Co(PF$_3$)$_4$* → Co(PF$_3$)$_3$* + PF$_3$* on Co/Si-terminated CoSi(100)
functional: harmonic transition-state theory on RPBE//rev-vdW-DF2
remark: the path may rise further; only an estimate, as no saddle converged
base-10 logarithm of the forward reaction rate constant in s⁻¹ at 200 °C: 4.3
base-10 logarithm of the forward reaction rate constant in s⁻¹ at 300 °C: 5.5
base-10 logarithm of the forward reaction rate constant in s⁻¹ at 400 °C: 6.3
log10 of the reverse rate coefficient in s⁻¹ per surface site at 300 °C, for unit coverages of the reacting species: -11.1

the reaction SiFI2* → SiI2* + F* on Si-terminated NiSi2(111)
functional: harmonic transition-state theory on r²SCAN+rVV10//rev-vdW-DF2
remark: the same calculation in rev-vdW-DF2 missed its lab check on barriers; a reactant or product has no intact minimum
base-10 logarithm of the forward reaction rate constant in s⁻¹ at 200 °C: 1.3
base-10 logarithm of the forward reaction rate constant in s⁻¹ at 300 °C: 3.3
base-10 logarithm of the forward reaction rate constant in s⁻¹ at 400 °C: 4.7

SiHBr* → SiH* + Br* on the Si-terminated (10-11) surface of hexagonal MoSi$_2$
functional: harmonic transition-state theory on rev-vdW-DF2
remark: this method missed its lab check on barriers
base-10 logarithm of the forward reaction rate constant in s⁻¹ at 200 °C: 9.2
base-10 logarithm of the forward reaction rate constant in s⁻¹ at 300 °C: 9.8
base-10 logarithm of the forward reaction rate constant in s⁻¹ at 400 °C: 10.3

reaction CuCl* + Zn* → ZnCl* + Cu* on Cu(111)
functional: harmonic transition-state theory on optB88-vdW//rev-vdW-DF2
remark: the same calculation in rev-vdW-DF2 missed its lab check on barriers; the saddle is only one stage's, and another may be higher; a lower minimum lies just before the saddle; DFT didn't follow the whole path
lg(k$_f$/s⁻¹) at 200 °C, site-normalised, unit coverages: 13.0
lg(k$_f$/s⁻¹) at 300 °C, site-normalised, unit coverages: 13.0
lg(k$_f$/s⁻¹) at 400 °C, site-normalised, unit coverages: 12.9

CHCC* → CH* + C2* on Si-terminated CoSi$_2$(111)
functional: harmonic transition-state theory on r²SCAN+rVV10//rev-vdW-DF2
remark: the same calculation in rev-vdW-DF2 missed its lab check on barriers
base-10 logarithm of the forward reaction rate constant in s⁻¹ at 200 °C: -1.6
base-10 logarithm of the forward reaction rate constant in s⁻¹ at 300 °C: 1.1
base-10 logarithm of the forward reaction rate constant in s⁻¹ at 400 °C: 3.0
log10 of the reverse rate coefficient in s⁻¹ per surface site at 300 °C, for unit coverages of the reacting species: 8.0

HN(CH$_3$)$_2$* dissociation to CH$_3$NHCH$_2$* + H* at the (10-11) surface of ruthenium
functional: harmonic transition-state theory on r²SCAN+rVV10//rev-vdW-DF2
remark: the same calculation in rev-vdW-DF2 missed its lab check on barriers
base-10 logarithm of the forward reaction rate constant in s⁻¹ at 200 °C: 7.9
base-10 logarithm of the forward reaction rate constant in s⁻¹ at 300 °C: 8.7
base-10 logarithm of the forward reaction rate constant in s⁻¹ at 400 °C: 9.2
log10 of the reverse rate coefficient in s⁻¹ per surface site at 300 °C, for unit coverages of the reacting species: 2.9
log10 of the reactive sticking coefficient at 300 °C: 0.0

CH$_3$N(C)CH$_2$* dissociation to CH$_3$N(C)CH* + H* at the (0001) surface of cobalt
functional: harmonic transition-state theory on RPBE//rev-vdW-DF2
base-10 logarithm of the forward reaction rate constant in s⁻¹ at 200 °C: 8.0
base-10 logarithm of the forward reaction rate constant in s⁻¹ at 300 °C: 9.0
base-10 logarithm of the forward reaction rate constant in s⁻¹ at 400 °C: 9.7
log10 of the reverse rate coefficient in s⁻¹ per surface site at 300 °C, for unit coverages of the reacting species: 8.7

surface reaction AlH(CH3)2Cl* + RuCl3* ⟶ Ru(CH3)Cl3* + AlH(CH3)Cl* on the Al-terminated RuAl(100) slab
functional: harmonic transition-state theory on r²SCAN+rVV10//rev-vdW-DF2
remark: the same calculation in rev-vdW-DF2 missed its lab check on barriers; a bond is so stretched that an adsorbate may be little more than its pieces; the barrier may be too low, as DFT didn't follow the whole path; a lower minimum lies just before the saddle
lg(k$_f$/s⁻¹) at 200 °C, site-normalised, unit coverages: 8.5
lg(k$_f$/s⁻¹) at 300 °C, site-normalised, unit coverages: 9.1
lg(k$_f$/s⁻¹) at 400 °C, site-normalised, unit coverages: 9.6

the reaction MoI* + H* → Mo* + HI* on Mo(111)
functional: harmonic transition-state theory on optB88-vdW//rev-vdW-DF2
remark: the same calculation in rev-vdW-DF2 missed its lab check on barriers
lg(k$_f$/s⁻¹) at 200 °C, site-normalised, unit coverages: -12.9
lg(k$_f$/s⁻¹) at 300 °C, site-normalised, unit coverages: -8.3
lg(k$_f$/s⁻¹) at 400 °C, site-normalised, unit coverages: -5.1
log10 of the reverse rate coefficient in s⁻¹ per surface site at 300 °C, for unit coverages of the reacting species: 11.9

CH$_3$CCH(a) → CH$_2$CCH(a) + H(a) on the Al-terminated (001) face of θ-CuAl$_2$
functional: harmonic transition-state theory on r²SCAN+rVV10//rev-vdW-DF2
remark: the same calculation in rev-vdW-DF2 missed its lab check on barriers
base-10 logarithm of the forward reaction rate constant in s⁻¹ at 200 °C: -0.5
base-10 logarithm of the forward reaction rate constant in s⁻¹ at 300 °C: 1.7
base-10 logarithm of the forward reaction rate constant in s⁻¹ at 400 °C: 3.3
log10 of the reverse rate coefficient in s⁻¹ per surface site at 300 °C, for unit coverages of the reacting species: 4.7
log10 of the reactive sticking coefficient at 300 °C: 0.0

reaction Ti(NH3)CpCl2* → TiCpCl2* + NH3* on N/Ti-terminated TiN(100)
functional: harmonic transition-state theory on RPBE//rev-vdW-DF2
base-10 logarithm of the forward reaction rate constant in s⁻¹ at 200 °C: 12.4
base-10 logarithm of the forward reaction rate constant in s⁻¹ at 300 °C: 12.5
base-10 logarithm of the forward reaction rate constant in s⁻¹ at 400 °C: 12.5
log10 of the reverse rate coefficient in s⁻¹ per surface site at 300 °C, for unit coverages of the reacting species: 3.4

SiBr$_2$CH$_3$* → CH$_3$* + SiBr$_2$* on Si-terminated Mo$_3$Si(110)
functional: harmonic transition-state theory on r²SCAN+rVV10//rev-vdW-DF2
remark: the same calculation in rev-vdW-DF2 missed its lab check on barriers
base-10 logarithm of the forward reaction rate constant in s⁻¹ at 200 °C: -0.9
base-10 logarithm of the forward reaction rate constant in s⁻¹ at 300 °C: 1.4
base-10 logarithm of the forward reaction rate constant in s⁻¹ at 400 °C: 3.1
log10 of the reverse rate coefficient in s⁻¹ per surface site at 300 °C, for unit coverages of the reacting species: 4.1

CH$_3$NH* → CH$_2$NH* + H* on the Si-terminated tetragonal WSi$_2$(112) surface
functional: harmonic transition-state theory on RPBE//rev-vdW-DF2
base-10 logarithm of the forward reaction rate constant in s⁻¹ at 200 °C: -1.8
base-10 logarithm of the forward reaction rate constant in s⁻¹ at 300 °C: 0.6
base-10 logarithm of the forward reaction rate constant in s⁻¹ at 400 °C: 2.2
log10 of the reverse rate coefficient in s⁻¹ per surface site at 300 °C, for unit coverages of the reacting species: 4.6

surface reaction CH$_3$O_ads → HCHO_ads + H_ads on RhAl(110), Al/Rh termination
functional: harmonic transition-state theory on rev-vdW-DF2
remark: this method missed its lab check on barriers
base-10 logarithm of the forward reaction rate constant in s⁻¹ at 200 °C: 3.2
base-10 logarithm of the forward reaction rate constant in s⁻¹ at 300 °C: 4.8
base-10 logarithm of the forward reaction rate constant in s⁻¹ at 400 °C: 6.0
log10 of the reverse rate coefficient in s⁻¹ per surface site at 300 °C, for unit coverages of the reacting species: 7.3

the reaction ZrCp2* → Zr(Cp)* + (Cp)* on Si-terminated ZrSi2(021) (axes c < a < b)
functional: harmonic transition-state theory on optB88-vdW//rev-vdW-DF2
remark: the same calculation in rev-vdW-DF2 missed its lab check on barriers; DFT didn't follow the whole path
base-10 logarithm of the forward reaction rate constant in s⁻¹ at 200 °C: 1.0
base-10 logarithm of the forward reaction rate constant in s⁻¹ at 300 °C: 3.2
base-10 logarithm of the forward reaction rate constant in s⁻¹ at 400 °C: 4.8
log10 of the reverse rate coefficient in s⁻¹ per surface site at 300 °C, for unit coverages of the reacting species: 0.9

reaction Rh(chd)* + O* → Rh(cyclo[CH2CHCHCHCHCH])* + OH* on Rh(211), chd: 1,3-cyclohexadiene
functional: harmonic transition-state theory on r²SCAN+rVV10//rev-vdW-DF2
remark: the same calculation in rev-vdW-DF2 missed its lab check on barriers; the slab's lower magnetic state isn't used
lg(k$_f$/s⁻¹) at 200 °C, site-normalised, unit coverages: -0.6
lg(k$_f$/s⁻¹) at 300 °C, site-normalised, unit coverages: 1.9
lg(k$_f$/s⁻¹) at 400 °C, site-normalised, unit coverages: 3.6
log10 of the reverse rate coefficient in s⁻¹ per surface site at 300 °C, for unit coverages of the reacting species: -3.8

dissociation of adsorbed AlHBr$_2$ into AlBr$_2$* and H* on Al-terminated Al$_3$Ta(110)
functional: harmonic transition-state theory on optB88-vdW//rev-vdW-DF2
remark: the same calculation in rev-vdW-DF2 missed its lab check on barriers
base-10 logarithm of the forward reaction rate constant in s⁻¹ at 200 °C: 6.3
base-10 logarithm of the forward reaction rate constant in s⁻¹ at 300 °C: 7.6
base-10 logarithm of the forward reaction rate constant in s⁻¹ at 400 °C: 8.6
log10 of the reactive sticking coefficient at 300 °C: 0.0

CH$_3$CHOH* dissociation to CH$_2$CHOH* + H* at the (111) surface of nickel
functional: harmonic transition-state theory on r²SCAN+rVV10//rev-vdW-DF2
remark: the same calculation in rev-vdW-DF2 missed its lab check on barriers
base-10 logarithm of the forward reaction rate constant in s⁻¹ at 200 °C: 9.3
base-10 logarithm of the forward reaction rate constant in s⁻¹ at 300 °C: 10.0
base-10 logarithm of the forward reaction rate constant in s⁻¹ at 400 °C: 10.4
log10 of the reverse rate coefficient in s⁻¹ per surface site at 300 °C, for unit coverages of the reacting species: 6.3

elementary step CH$_2$C* → CH$_2$* + C* on the Si termination of C49-TiSi$_2$(021) in the a < c < b cell setting
functional: harmonic transition-state theory on RPBE//rev-vdW-DF2
base-10 logarithm of the forward reaction rate constant in s⁻¹ at 200 °C: 1.2
base-10 logarithm of the forward reaction rate constant in s⁻¹ at 300 °C: 3.2
base-10 logarithm of the forward reaction rate constant in s⁻¹ at 400 °C: 4.7
log10 of the reverse rate coefficient in s⁻¹ per surface site at 300 °C, for unit coverages of the reacting species: 1.1

reaction AlH(Cp)* → AlH* + (Cp)* on Al/Co-terminated CoAl(110)
functional: harmonic transition-state theory on rev-vdW-DF2
remark: this method missed its lab check on barriers
base-10 logarithm of the forward reaction rate constant in s⁻¹ at 200 °C: 5.6
base-10 logarithm of the forward reaction rate constant in s⁻¹ at 300 °C: 7.0
base-10 logarithm of the forward reaction rate constant in s⁻¹ at 400 °C: 8.0
log10 of the reverse rate coefficient in s⁻¹ per surface site at 300 °C, for unit coverages of the reacting species: 8.3

surface reaction CH$_2$CC(ads) + O(ads) → CHCC(ads) + OH(ads) on W(110)
functional: harmonic transition-state theory on rev-vdW-DF2
remark: this method missed its lab check on barriers
lg(k$_f$/s⁻¹) at 200 °C, site-normalised, unit coverages: -4.1
lg(k$_f$/s⁻¹) at 300 °C, site-normalised, unit coverages: -1.2
lg(k$_f$/s⁻¹) at 400 °C, site-normalised, unit coverages: 0.9
log10 of the reverse rate coefficient in s⁻¹ per surface site at 300 °C, for unit coverages of the reacting species: 7.3

reaction cyclo[CH(SiCl$_3$)CHCHCHCH]* → (Cp)* + SiCl$_3$* on Ni/Si-terminated NiSi(111)
functional: harmonic transition-state theory on optB88-vdW//rev-vdW-DF2
remark: the same calculation in rev-vdW-DF2 missed its lab check on barriers
base-10 logarithm of the forward reaction rate constant in s⁻¹ at 200 °C: 0.3
base-10 logarithm of the forward reaction rate constant in s⁻¹ at 300 °C: 2.7
base-10 logarithm of the forward reaction rate constant in s⁻¹ at 400 °C: 4.4
log10 of the reverse rate coefficient in s⁻¹ per surface site at 300 °C, for unit coverages of the reacting species: -4.7
log10 of the reactive sticking coefficient at 300 °C: -0.7

cyclo[CCCCHCHCH]* → CCHCHCHCC* on Ir(111)
functional: harmonic transition-state theory on RPBE//rev-vdW-DF2
base-10 logarithm of the forward reaction rate constant in s⁻¹ at 200 °C: 3.3
base-10 logarithm of the forward reaction rate constant in s⁻¹ at 300 °C: 5.0
base-10 logarithm of the forward reaction rate constant in s⁻¹ at 400 °C: 6.3
lg(k$_{rev}$/s⁻¹) at 300 °C: -1.8

reaction Ta(N(CH3)2)3N* → Ta(N(CH3)2)3* + N* on N-terminated ε-TaN(10-11)
functional: harmonic transition-state theory on r²SCAN+rVV10//rev-vdW-DF2
remark: the same calculation in rev-vdW-DF2 missed its lab check on barriers; a lower path, on which other bonds change too, may exist
base-10 logarithm of the forward reaction rate constant in s⁻¹ at 200 °C: -12.2
base-10 logarithm of the forward reaction rate constant in s⁻¹ at 300 °C: -7.9
base-10 logarithm of the forward reaction rate constant in s⁻¹ at 400 °C: -4.8
log10 of the reverse rate coefficient in s⁻¹ per surface site at 300 °C, for unit coverages of the reacting species: 0.2

the reaction Ti(N(CH3)2)2Cl2* + AlH(CH3)2* → Ti(N(CH3)2)2Cl* + AlH(CH3)2Cl* on Al-terminated γ-TiAl(110)
functional: harmonic transition-state theory on rev-vdW-DF2
remark: this method missed its lab check on barriers; the saddle is only one stage's, and another may be higher; DFT didn't follow the whole path
lg(k$_f$/s⁻¹) at 200 °C, site-normalised, unit coverages: 4.4
lg(k$_f$/s⁻¹) at 300 °C, site-normalised, unit coverages: 6.1
lg(k$_f$/s⁻¹) at 400 °C, site-normalised, unit coverages: 7.2

SiF$_2$CH$_3$* → CH$_3$* + SiF$_2$* on Si-terminated PtSi(011) (lattice parameters b < a < c)
functional: harmonic transition-state theory on rev-vdW-DF2
remark: this method missed its lab check on barriers
base-10 logarithm of the forward reaction rate constant in s⁻¹ at 200 °C: -0.8
base-10 logarithm of the forward reaction rate constant in s⁻¹ at 300 °C: 1.4
base-10 logarithm of the forward reaction rate constant in s⁻¹ at 400 °C: 3.0
log10 of the reverse rate coefficient in s⁻¹ per surface site at 300 °C, for unit coverages of the reacting species: -0.8

reaction Al(CH3CH(CH2)CH3)2* + TiCpCl3* → Al(CH3CH(CH2)CH3)2Cl* + TiCpCl2* on Al-terminated Al3Ti(110)
functional: harmonic transition-state theory on rev-vdW-DF2
remark: this method missed its lab check on barriers; the program warned about an electronic state; a lower minimum lies just before the saddle
lg(k$_f$/s⁻¹) at 200 °C, site-normalised, unit coverages: 12.2
lg(k$_f$/s⁻¹) at 300 °C, site-normalised, unit coverages: 12.0
lg(k$_f$/s⁻¹) at 400 °C, site-normalised, unit coverages: 11.8

reaction cyclo[CH(SiH$_2$)CHCHCHCH]* → (Cp)* + SiH$_2$* on Si-terminated TaSi$_2$(10-12)
functional: harmonic transition-state theory on r²SCAN+rVV10//rev-vdW-DF2
remark: the same calculation in rev-vdW-DF2 missed its lab check on barriers
base-10 logarithm of the forward reaction rate constant in s⁻¹ at 200 °C: 2.5
base-10 logarithm of the forward reaction rate constant in s⁻¹ at 300 °C: 4.6
base-10 logarithm of the forward reaction rate constant in s⁻¹ at 400 °C: 6.0
log10 of the reverse rate coefficient in s⁻¹ per surface site at 300 °C, for unit coverages of the reacting species: 6.2